First-principles data

* SiGe5C6 in P31m, (10-10) surface, slab thickness = 9.5 Å: rVV10 CBM depth below vacuum 4.24 eV